DFT results

Re2Al [I4/mmm], Re vacancy (V_Re)
functional: PBEsol + transition-state theory with r2SCAN vibrations
remark: the same calculation in r2SCAN missed its lab check on diffusion in compounds; the path's top is no true saddle, so the barrier is a little low
log10(D_defect,c / cm² s⁻¹) at 300 °C: -32.8

Si surface vacancy on Si/Zr-terminated C49-ZrSi2(001), ideal, unreconstructed surface
functional: PBEsol + transition-state theory with r2SCAN vibrations
remark: the same calculation in r2SCAN missed its lab check on pure metals' adatoms; a lower path may exist; this ideal face wouldn't be stable in equilibrium
log₁₀(D_⊥ / cm² s⁻¹) of the defect at 300 °C, perpendicular to [100]: -24.3
base-10 logarithm of the surface mass-transport coefficient δD in cm³ s⁻¹ across [100] at 100 °C, stoichiometric material: -58.1
base-10 logarithm of the surface mass-transport coefficient δD in cm³ s⁻¹ across [100] at 300 °C, stoichiometric material: -40.9
base-10 logarithm of the surface mass-transport coefficient δD in cm³ s⁻¹ across [100] at 400 °C, stoichiometric material: -36.1

the Zr adatom on Si-terminated CrB-type ZrSi(010), ideal cut, lowest-energy termination
functional: r2SCAN + transition-state theory with r2SCAN vibrations
remark: this method missed its lab check on pure metals' adatoms; uses lower magnetic states in which it wasn't relaxed
log₁₀(D_⊥ / cm² s⁻¹) of the defect at 300 °C, perpendicular to [001]: -5.2
base-10 logarithm of the surface mass-transport coefficient δD in cm³ s⁻¹ across [001] at 100 °C, stoichiometric material: -47.4
base-10 logarithm of the surface mass-transport coefficient δD in cm³ s⁻¹ across [001] at 300 °C, stoichiometric material: -34.2
base-10 logarithm of the surface mass-transport coefficient δD in cm³ s⁻¹ across [001] at 400 °C, stoichiometric material: -30.5